hexagonal Pt2Si; r2SCAN+SOC (remark: The undoped crystal's own electrons and holes change the coefficient by 10 μV/K or more up to 10²¹ per cm³ at 300 K, up to 10²¹ at 600 K and up to 10²¹ at 900 K, and the second set's often at heavier doping and lower temperature too. Those values hang on the overlap, and on giving electrons and holes the same relaxation time. HSE06 gives these bands no gap); Seebeck coefficient α at room temperature without doping: 7 μV/K; Seebeck coefficient α at 600 K without doping: 14 μV/K; Seebeck coefficient α at 900 K without doping: 19 μV/K
Bi2TiO5 [Cmc21]; r2SCAN; max. EO coefficient rij: 6.47 pm/V; largest EO figure of merit n³r: 73.9 pm/V; largest n³r divided by the dielectric constant along the field: 1.99 pm/V
BaLa3Ti4O12 [P1]; r2SCAN+U; root-mean-square displacement of Ba along one axis at 0 K: 0.034 Å; root-mean-square displacement of La along one axis at 0 K: 0.035 Å; root-mean-square displacement of Ti along one axis at 0 K: 0.037 Å; root-mean-square displacement of O along one axis at 0 K: 0.059 Å
BaSrLaBiO6 [P-1], conduction electrons; r2SCAN+SOC; peak thermoelectric power factor per relaxation time at room temperature for a thermopower magnitude of 100 μV/K or more: 7.2 ×10¹⁰ W/(m K² s)
BaGa2H2 [P-3m1], hole carriers; HSE06+SOC; Seebeck coefficient S at T = 900 K and doping concentration 1e+18 cm⁻³: -29 μV/K; Seebeck coefficient S at T = 900 K and doping concentration 1e+19 cm⁻³: -26 μV/K; Seebeck coefficient S at T = 900 K and doping concentration 1e+20 cm⁻³: 12 μV/K; Seebeck coefficient S at T = 900 K and doping concentration 1e+21 cm⁻³: 50 μV/K
BaBi2Al4O12 [I4/m], temperature: 300 K; r2SCAN; cubic anharmonicity of the forces at classical thermal amplitudes as a percentage of the harmonic term: 13; four-phonon scattering as a percentage of all scattering of heat-carrying phonons: 7; coherence contribution to lattice thermal conductivity in percent: 8
RbZr2(PO4)3 [R-3c]; r2SCAN; r.m.s. amplitude of thermal vibration of Rb along the c-axis at T = 298 K: 0.086 Å; rms displacement of Rb perpendicular to c at 298 K: 0.224 Å; r.m.s. amplitude of thermal vibration of Zr along the c-axis at T = 298 K: 0.060 Å; rms displacement of Zr perpendicular to c at 298 K: 0.068 Å; r.m.s. amplitude of thermal vibration of P along the c-axis at T = 298 K: 0.070 Å; rms displacement of P perpendicular to c at 298 K: 0.073 Å
MoO3 [Pc]; r2SCAN (remark: signs depend on the cell's orientation); second harmonic generation (SHG) coefficient d33: -28.6 pm/V; second harmonic generation (SHG) coefficient d32: -25.1 pm/V; second harmonic generation (SHG) coefficient d13: 21.6 pm/V; second harmonic generation (SHG) coefficient d12: 20.8 pm/V; second harmonic generation (SHG) coefficient d31: -10.4 pm/V; second harmonic generation (SHG) coefficient d11: 7.67 pm/V